First-principles data

compound  symmetry  case  method  work function [eV]
Si2CGe  R3m, No. 160  (11-20) face, 5.2 Å thick  GGA-PBE  4.79